DFT-r2SCAN run on As2K2Pd (Cmcm, No. 63) finished: total magnetic moment per atom = 0.00 μB per atom
DFT-PBE run on VIr3 (I4/mmm) finished: total magnetic moment per atom = 0.00 μB per atom